MACE-MPA-0 (machine-learned potential) run on Mo2AuC (space group R-3m) finished: single-crystal elastic constant C44 = 63.25 GPa, isotropic Poisson ratio (VRH) = 0.326, polycrystalline longitudinal sound velocity = 4.281 km s⁻¹, polycrystalline shear wave velocity = 2.176 km s⁻¹, θ_D from the mean sound velocity = 302.1 K
PBEsol run on MgYPdCu (space group #216) finished: single-crystal elastic constant C44 = 22.06 GPa, isotropic Poisson ratio (VRH) = 0.379, polycrystalline longitudinal sound velocity = 4.263 km s⁻¹, polycrystalline shear wave velocity = 1.883 km s⁻¹, θ_D from the mean sound velocity = 240.7 K
PBEsol run on Pb6S3Se2Te (space group P3m1) finished: single-crystal elastic constant C44 = 10.45 GPa
PET-OMAD-S (machine-learned potential) run on ordered In0.6Ga0.4As0.2Sb0.8 (space group #160) finished: single-crystal elastic constant C44 = 19.30 GPa, isotropic Poisson ratio (VRH) = 0.289, hardness (Vickers, empirical estimate) = 3.279 GPa, polycrystalline longitudinal sound velocity = 3.605 km s⁻¹, polycrystalline shear wave velocity = 1.964 km s⁻¹, θ_D from the mean sound velocity = 208.0 K